Simulation summary

compound	case	functional	remark	result
Cl-terminated Si(100)-(2×1), one Cl per dimer atom	etch step Cl2(g) → Cl (held as an anion, near the surface but with no covalent bond to it) + Cl (on the site's own Si and its neighbour Si), with the surface's Si-Si parted (the first reaction of Cl2 near the Si-Si back bond of (*Si)2(*SiCl)SiCl), 1.18 nm² cell	r²SCAN+rVV10	-	zero-point energy correction to the activation barrier, relative to the adsorbed state -0.01 eV; zero-point correction to the apparent activation barrier, measured from the separated reactants 0.00 eV; ZPE correction to the adsorption energy before reaction 0.01 eV; ZPVE correction to ΔE_rxn (product relative to separated reactants) 0.03 eV
hydroxylated α-cristobalite SiO2(101) (4.9 OH/nm², single silanols)	etch step (*O)3TiF + H2O(g) → (*O)2TiF(OH)···*OH (H2O adding across the Ti-O back bond; Ti in place of the reacting Si atom), 1.63 nm² cell	r²SCAN+rVV10	-	ΔZPE‡ (relative to the adsorbed state) -0.14 eV; ZPE(TS) − ZPE(separated reactants) -0.02 eV; zero-point energy correction to the adsorption energy prior to reaction 0.12 eV; ZPE correction to ΔE_rxn (product relative to separated reactants) 0.08 eV
(100)-(2×1) Si0.5Ge0.5 with one Cl on each dimer atom	etch step Cl2(g) → Cl (near the surface, with no covalent bond to it) + Cl (on a further Si), with none of the surface's bonds parted (the first reaction of Cl2 near the Si-Si back bond of (*Si)SiCl3; once the site has reacted with 2 Cl2), 1.22 nm² cell	r²SCAN+rVV10	includes the strain of a crowded layer; one random arrangement of the alloy	zero-point energy correction to the activation barrier, relative to the adsorbed state -0.01 eV; zero-point correction to the apparent activation barrier, measured from the separated reactants 0.00 eV; ZPE correction to the adsorption energy before reaction 0.01 eV; ZPVE correction to ΔE_rxn (product relative to separated reactants) 0.01 eV
Ge(110) surface with all other surface sites capped by H	reaction SiH4(g) → SiH3* + H* (dissociative adsorption) at two bonded surface atoms (bare Ge and bare Ge), 1.36 nm² cell	r²SCAN+rVV10	-	ΔZPE‡ (transition state minus adsorbed state) -0.02 eV; ΔZPE of the transition state relative to the separated reactants 0.01 eV; ZPE correction to the adsorption energy of the unreacted adsorbed state 0.03 eV; ZPE(product) − ZPE(separated reactants) 0.05 eV
Si3N4(0001) (β phase) covered by NH2 at 6.0 per nm² and NH at 6.0 per nm²	etch step (*N)SiF3 + HF(g) + NH3(g) → *NH + NH3(g) + SiF4(g) (HF breaking the last Si-N back bond, with NH3 as the proton's relay; once the site has reacted with 2 HF; the site also has a dative bond), 1.50 nm² cell	r²SCAN+rVV10	the reference surface relaxed to a lower form	zero-point energy correction to the activation barrier, relative to the adsorbed state -0.02 eV; zero-point correction to the apparent activation barrier, measured from the separated reactants 0.14 eV; ZPE correction to the coadsorption energy of the two reactant molecules before reaction 0.16 eV; ZPVE correction to ΔE_rxn (separated products relative to separated reactants) 0.09 eV
hydroxylated monoclinic HfO2(001), with 7.6 bridging OH per nm²	reaction O-H* + InMe3 → O-InMe2* + CH4 (first ligand exchange), 1.06 nm² cell	r²SCAN+rVV10	-	zero-point correction to the barrier height measured from the adsorbed reactants -0.12 eV; zero-point energy of the transition state relative to that of the isolated reactants -0.07 eV; ZPE correction to the pre-reaction adsorption energy 0.05 eV; ZPE contribution to ΔE_rxn (separated products relative to separated reactants) 0.04 eV
bare AlAs(110)	reaction AsH3(g) → AsH2* + H* (dissociative adsorption; AsH2 goes to the Al atom and H to the As atom) at two bonded surface atoms (bare Al and bare As), 1.36 nm² cell	r²SCAN+rVV10	-	ΔZPE‡ (transition state minus adsorbed state) -0.10 eV; ΔZPE of the transition state relative to the separated reactants -0.03 eV; ZPE correction to the adsorption energy of the unreacted adsorbed state 0.07 eV; ZPE(product) − ZPE(separated reactants) 0.01 eV